{"formula": "Ga3AlN4", "sg": "Pmn21", "xc": "DFT-HSE06", "formation enthalpy [eV/atom]": -0.8}
{"formula": "Cs4SnSe4", "sg": "P-43n", "xc": "r²SCAN+rVV10", "formation enthalpy [eV/atom]": -1.3}
{"formula": "SiC", "sg": "Pnma", "measured": "SiC (β, cubic, F-43m): formation enthalpy -65.3 kJ/mol (298 K)", "xc": "DFT-r2SCAN", "formation enthalpy [eV/atom]": -0.2}
{"formula": "ScLuAs2", "sg": "P6_3mc", "xc": "DFT-r2SCAN", "formation enthalpy [eV/atom]": -1.6}
{"formula": "PbHg2Sc3Hf3N5", "sg": "P3m1", "case": "no spin", "xc": "DFT-r2SCAN", "formation enthalpy [eV/atom]": -1.5}
{"formula": "ZnGaO4B", "sg": "Pnma", "xc": "DFT-r2SCAN", "formation enthalpy [eV/atom]": -2.1}
{"formula": "fcc Zr", "xc": "DFT-r2SCAN", "formation enthalpy [eV/atom]": 0.1}
{"formula": "Zr4Sc8Cs3O8N8", "sg": "P3", "xc": "r²SCAN+rVV10", "formation enthalpy [eV/atom]": -2.7}
{"formula": "V3ScO9", "sg": "C2/m", "xc": "r²SCAN+U", "formation enthalpy [eV/atom]": -2.6}
{"formula": "Ru6Dy2Ca3KSi6", "sg": "P4mm", "xc": "DFT-r2SCAN", "formation enthalpy [eV/atom]": -0.7}
{"formula": "Hf3Pt3Sb4", "sg": "I-43d", "xc": "HSEsol", "formation enthalpy [eV/atom]": -0.9}
{"formula": "Pt2Hf3C2", "sg": "R-3m", "xc": "DFT-r2SCAN", "formation enthalpy [eV/atom]": -0.9}